First-principles data

Crystal  Case  Functional  Remark  Initial-state ΔBE(O 1s) vs. the O mean in the defect-free film [eV]  Initial-state contribution to the O 1s binding energy shift, referenced to the same atom with no defect present [eV]
a-In-Ga-O (cation ratio In:Ga = 2:1)  O atom (bonded to 2 In and 1 Ga; 2.72 Å from the defect) at an O vacancy holding one H (charge -1; as H on metal; the missing O was bonded to 2 In and 2 Ga; nearest metals In at 1.9 Å, Ga at 1.9 Å, Ga at 2.1 Å, In at 2.6 Å and Ga at 3.5 Å)  r2SCAN  not checked against measurements; a learned potential made the glass; metals trap two of the electrons, and in HSE06 such forms are almost never as stable as charge +1; without the cell's charged background, about 0.2 eV higher per unit of positive charge; with the core hole its sign may differ  -0.09  -0.37